{"formula": "HfZrO4", "sg": "Pc", "case": "C on O's site next to Si on Hf's site, polar orthorhombic phase, Hf and Zr in alternate (001) planes, charge +1, spin 1/2, on the O site with 2 Hf and 1 Zr at a mean 2.11 Å, about C1 symmetry, nucleus: Hf with 7 O at 2.09 to 2.24 Å, 3.11 Å from the atom with the most spin", "xc": "HSE06", "remark": "the isotropic part lacks core polarization", "isotropic ¹⁷⁷Hf hyperfine coupling a [MHz]": 23.9, "axial ¹⁷⁷Hf hyperfine coupling b (A∥ = a + 2b) [MHz]": 1.33}
{"formula": "monoclinic HfO2", "sg": "P2_1/c", "case": "(Al_Hf–Ta_Hf) defect complex, charge -1, spin 1/2, about C1 symmetry, nucleus: Hf with 7 O at 2.05 to 2.29 Å, 3.24 Å from the atom with the most spin", "xc": "r2SCAN on HSE06 geometries", "remark": "hardly checked against measurements for such a metal; the isotropic part lacks core polarization", "isotropic ¹⁷⁷Hf hyperfine coupling a [MHz]": -13.5, "axial ¹⁷⁷Hf hyperfine coupling b (A∥ = a + 2b) [MHz]": 0.98}
{"formula": "HfO4Si", "sg": "I4_1/amd", "case": "(Al_Si–Si_Hf) defect complex, charge 0, spin 1/2, about C1 symmetry, nucleus: Hf with 8 O at 2.10 to 2.43 Å, 3.54 Å from the atom with the most spin", "xc": "DD-PBE0 on HSE06 geometries", "remark": "a lower, rearranged state exists; the isotropic part lacks core polarization", "isotropic ¹⁷⁷Hf hyperfine coupling a [MHz]": -8.75, "axial ¹⁷⁷Hf hyperfine coupling b (A∥ = a + 2b) [MHz]": 0.45}